Simulation summary

hafnon (HfSiO₄), Fe_Hf, charge -1, spin 5/2, about D2d symmetry, nucleus: Fe with 8 O at 2.07 to 2.32 Å, part of the defect and with the most spin by DD-PBE0 on HSE06 geometries -> net spin on the atom (in its Voronoi cell) 4.390 electrons
the reaction HCN* → CN* + H* on Al/Co-terminated CoAl(110) precovered with 14.3 Al per nm², 0.91 nm² cell by harmonic transition-state theory on rev-vdW-DF2 (remark: this method missed its lab check on clean surfaces' barriers) -> log10 of the forward rate constant in s⁻¹ (200 °C) -0.5, log10 of the forward rate constant in s⁻¹ (300 °C) 2.1, log10 of the forward rate constant in s⁻¹ (400 °C) 3.9, log10 of the backward rate constant in s⁻¹ (300 °C, per site at unit coverages) 0.1, log10 of the reaction probability per collision from the gas (300 °C) -0.6
Ni3Al (Pm-3m), N migration by the interstitial mechanism by r²SCAN+rVV10 on rescaled r²SCAN geometries (remark: not checked against measurements; run without spin, though r2SCAN would give the crystal moments) -> migration barrier for diffusion in three dimensions (without zero-point energy) 2.36 eV, migration barrier for diffusion in three dimensions (with zero-point energy from r2SCAN) 2.33 eV
a-InGaZnO (In:Ga:Zn = 3:2:1), O atom (bonded to 3 In at 2.06 to 2.15 Å), pristine structure from quench run 8 by LAK on r²SCAN geometries (remark: such values missed their lab check; a learned potential made the glass) -> quadrupole coupling C_Q of ¹⁷O -3.99 MHz
bare GaN(101̄0) surface, ordered monolayer of the carboxylic acid C19H38O2 (R-COOH → RCOO* + H*, R = octadecyl, H* on a surface anion), 1-molecule cell, 3.04 molecules/nm² by BEEF-vdW on rev-vdW-DF2 geometries (remark: not checked against measurements) -> reaction energy per molecule (from the uncoated surface and the gas, negative if favourable) -4.35 eV
clean (110) surface of Mo, reaction Cu(acac)2 → Cu(acac)* + acac* (dissociative adsorption), periodic surface cell, 1.12 nm² by r²SCAN+rVV10 (remark: crowded by its periodic images; the saddle covers only a later part of the step; the saddle may be that of another motion) -> zero-point correction to the activation barrier (from the adsorbed state) 0.01 eV
the aqueous cleavage of the Ge-Ge bond of GeH(GeH3)2-GeH3 (a cluster model of germanium) by water (helped by H3PO4), 3 further explicit waters, etchant at 1 mol/L, direct path with no adduct by PBE0-D3(BJ)/SMD//B3LYP-D4 (remark: this method missed its lab check; the change with temperature is unreliable; rough, as its top isn't a saddle; ωB97M-V's barriers for Ge and SiGe are far above those from measured etch rates) -> log10 of the Eyring rate per bond in s⁻¹ (80 °C, 1 mol/L of etchant) -16.3, log10 of the Eyring rate per bond in s⁻¹ (160 °C, 1 mol/L of etchant) -12.6
aq. H₂SO₅ oxidation of Si(GeH₃)₃-GeH₃ (Si-Ge bond, SiGe cluster model), one-step oxidation mechanism, with 3 additional explicit waters, etchant as a preformed complex at 1 M by ωB97M-V/SMD//B3LYP-D4 (remark: this method missed its lab check) -> Gibbs energy of the reactant complex relative to the separated reactants (25 °C) 31.4 kJ/mol, Gibbs energy of the product complex relative to the separated reactants (25 °C) -390.4 kJ/mol
missing oxygen atom with 2 added hydrogen atoms near the monolayer-WSe₂/amorphous-Al₂O₃ interface, 1.7 Å into the a-Al₂O₃ from interface 1 by r²SCAN+rVV10 (remark: one site in one model; a lower structure may be missing; includes a wider rearrangement of the stack; not checked against measurements) -> binding energy (positive if bound) relative to 2 free H atoms (charge +2 before and after) 6.32 eV
aqueous cleavage of the Si-Si bond of Si(OSiH3)(SiH3)(OH)-SiH3 (a cluster model of silicon with oxygen) by F⁻, explicit solvation by 3 further H2O, 1 mol dm⁻³ etchant, by an associative mechanism by r²SCAN-D4/SMD//B3LYP-D4 (remark: this method missed its lab check; no saddle was found, so a constrained structure stands in for it; in ωB97M-V/SMD it lies below a neighboring minimum, so is no barrier from that side) -> Gibbs energy of the first transition state relative to the separated reactants (Si-F forms, 25 °C) 20.1 kJ/mol
hydroxylated m-HfO₂(1̄11) (2.3 terminal OH nm⁻², 2.3 bridging OH nm⁻²), reaction O-H* + O-Zr(NMe2)3* → (O)2Zr(NMe2)2* + HNMe2 (later ligand exchange; following O-H* + Zr(NMe2)4 → O-Zr(NMe2)3* + HNMe2; the grafted Zr is bonded to two O of the surface), periodic surface cell, 1.31 nm² by HSE06-D3(BJ)//r²SCAN+rVV10 (remark: not checked against measurements; other bonds change too) -> reaction energy (to the separated products) 1.96 eV, reaction energy (to the adsorbed products, before desorption) 0.47 eV, desorption energy of the gaseous product 1.48 eV
single O atom on suspended graphene containing a double vacancy, atom at the site where it lands by r²SCAN+rVV10 (remark: bonds of the sheet break open) -> distance from the sheet's mid-plane 0.00 Å, Bader charge of O -1.18 e, magnetic moment in the PAW sphere of O 0.00 μB, shortest distance from the guest O to the sheet's C 1.35 Å, largest displacement of an atom of the sheet 0.29 Å, net spin moment 0.00 μB